First-principles data

Within r2SCAN+rVV10, La(iPrCp)3 adsorbed on α-cristobalite SiO2(101) with 4.9 single silanols per nm² (molecularly adsorbed at 0.61 per nm²) is found to have a shortest La-O bond length between adsorbate and surface of 2.68 angstrom, a largest-magnitude change in La-C bond length on adsorption (signed) of 0.138 angstrom and a largest C-C bond length change upon adsorption of 0.011 angstrom.